Computed values

crystal & space group & case & method & remark & result \\
\hline
BaMnAs$_{2}$O$_{8}$ & C2/m, no. 12 & neutral H interstitial defect (H$_{i}$), 36-atom cell & DFT-r2SCAN & not the ground state & net spin moment of the cell 10 μB; largest spin moment on one atom 3.346 μB \\
(001)-oriented Ag$_{2}$SO$_{3}$ surface & P2$_{1}$/c, no. 14 & 4.7 Å film & WC & - & electron affinity 3.2 eV \\
wurtz-stannite Cu$_{2}$CdSiS$_{4}$ & - & Bi on the S site (BiS) (site 1 of 3), 1 in 16 & TASK & - & net spin moment of the cell 0.992 μB; largest spin moment on one atom 0.282 μB \\
(100)-oriented CrB-type VB surface & Cmcm, no. 63 & 6.0 Å film & DFT-r2SCAN & - & mean distance to the nearest neighbour 1.948 Å; distance between the film's outermost nuclei 4.488 Å; shortest distance between two atoms 1.710 Å \\
TiCrC & P-62m, no. 189 & Ge on the C site (GeC) (9-fold site), 1 in 9 & PBEsol+DMFT & - & largest lasting moment of a d shell in the paramagnet 0.594 μB; largest instantaneous moment of a d shell 1.999 μB \\
MnIr$_{4}$ & I4/m, no. 87 & - & DFT-r2SCAN & not the ground state & volume 14 Å³ per atom \\
YHf$_{5}$N$_{6}$ & C2/m, no. 12 & neutral Hf vacancy (VHf) (site 2 of 3), 36-atom cell, from the pure elements & OFR2 & doubtful: it includes the strain energy of another functional's geometry & formation energy 1.9 eV \\
Rb2KPdF6 & I4/m, tetragonal & neutral antisite K on the Rb sublattice, 30-atom simulation cell, with respect to the elemental phases & DFT-HSE06 & doubtful: it includes the strain energy of another functional's geometry & formation energy 0.0 eV \\